Simulation summary

- amorphous TiO$_2$ surface with an OH density of 4.1 nm⁻², reaction O-H* + Hf(NMe2)4 → O-Hf(NMe2)3* + HNMe2 (Hf(NMe2)4 = tetrakis(dimethylamido)hafnium) at a full inhibitor layer of acetic acid (bound by AcOH + OH* → C2H3O2* + H2O; 4.1 per nm²), less one molecule per cell,, 1.46 nm² periodic slab, gas held at 10 Pa: transition-state theory on r2SCAN+rVV10 (remark: not checked against measurements; one patch of a glass that a learned potential made; with estimated vibrations) Arrhenius activation energy for desorption of the gaseous product at 250 °C 0.57 eV, lg(A/s⁻¹), desorption of the gaseous product, T = 250 °C 18.0, log10 of the desorption rate constant of the gaseous product in s⁻¹ at 250 °C 12.5
- amorphous HfO2 with 6.7 OH per nm², reaction Ru(tmm)(CO)3 → Ru(tmm)(CO)2* + CO (Ru(tmm)(CO)3 = tricarbonyl(trimethylenemethane)ruthenium) at a full inhibitor layer of bis(dimethylamino)dimethylsilane (bound by SiMe2(NMe2)2 + H* → SiC4H12N* + C2H7N; 1.7 per nm²), less one molecule per cell,, 1.19 nm² cell, gas at 10 Pa: transition-state theory on optB88-vdW//r2SCAN+rVV10 (remark: not checked against measurements; one patch of a glass that a learned potential made; with estimated vibrations) Arrhenius activation energy for desorption of the gaseous product at 250 °C 0.48 eV, log10 of the desorption rate constant of the gaseous product in s⁻¹ at 250 °C 9.2
- Cu$_2$O(100) with a bridging OH density of 5.6 nm⁻², as a model of the native oxide on Cu, reaction C6H6N* + H* → aniline at a full inhibitor layer of aniline (bound by aniline + OH* → C6H6N* + H2O; 4.2 per nm²), 1.43 nm² supercell: transition-state theory on r2SCAN+rVV10 (remark: this method missed its lab check on layers' densities and losses) Arrhenius activation energy for desorption of the gaseous product at 250 °C 1.74 eV, lg(A/s⁻¹), desorption of the gaseous product, T = 250 °C 18.5, log10 of the desorption rate constant of the gaseous product in s⁻¹ at 250 °C 1.7
- amorphous SiO$_2$ surface with an OH density of 4.1 nm⁻², reaction O-H* + HfCl4 → O-HfCl3* + HCl at a full inhibitor layer of trimethoxy(propyl)silane (bound by Si(nPr)(OMe)3 + H* → SiC5H13O2* + CH4O; 2.8 per nm²), 1.45 nm² periodic slab, gas held at 10 Pa: transition-state theory on r2SCAN+rVV10 (remark: not checked against measurements; one patch of a glass that a learned potential made; the separated products may be too high; the slab has a lower form; with estimated vibrations) Arrhenius activation energy for desorption of the gaseous product at 250 °C 0.54 eV, lg(A/s⁻¹), desorption of the gaseous product, T = 250 °C 15.6, log10 of the desorption rate constant of the gaseous product in s⁻¹ at 250 °C 10.4